Calculations on a (110) slab of AlMnNiRu in F-43m (4.1 Å film) with SOGGA yield a density of states within about 0.2 eV of the Fermi level of 1.014 states/eV per atom, a spin polarisation near the Fermi level of 47.05 % and a largest spin moment on one atom of 3.412 μB.